Y2Mn2Cu15 [R-3m] was studied in DFT (r2SCAN), where its NN Mn–Mn separation equals 2.43 Å, its NN Cu–Cu separation equals 2.45 Å and its Y–Cu nearest-neighbor distance equals 3.00 Å.

Ba₅TeSe₄ [Immm, orthorhombic] was studied in r2SCAN+rVV10 shifted to the HSE06 gap, where its calculated offset of the absorption onset above the band gap equals 0.20 eV, its photon energy at which the direct absorption coefficient reaches 10 μm⁻¹ equals 3.16 eV, its linear absorption coefficient (direct transitions, 589 nm) equals 0.00 per μm and its photovoltaic efficiency limit of a 0.5 μm film from direct optical transitions equals 7.1 %.

Within r2SCAN+rVV10, In₂Sr₆NF [Fm3̄m, cubic] (remark: metallic, and in good metals electrons carry most of the heat) is found to have a bulk-to-shear modulus ratio of 1.53, a P-wave velocity V_P of 3.90 km/s, a shear sound velocity of 2.31 km/s, an average speed of sound of 2.55 km/s, a θ_Debye of 247 K and a κ_min of 0.50 W/m·K.

Within DFT (r2SCAN), SnNbHf [P4/nmm, tetragonal] is found to have a reflectivity at 450 nm of 53 %, a reflectivity at 550 nm of 52 %, a reflectivity at 633 nm of 50 % and a reflectivity at 650 nm of 51 %.